thortveitite (Sc2Si2O7) (C2/m)
functional: rev-vdW-DF2
mean electron mass: 2.04 electron masses